DFT results

PBEsol gives the AlGa2P3(11-20) surface in P3m1 (3.9 Å film) an electron affinity of 3.84 eV.
PBEsol predicts that the GaInN2(11-20) surface in P3m1 (10.1 Å film) has an electron affinity of 4.68 eV.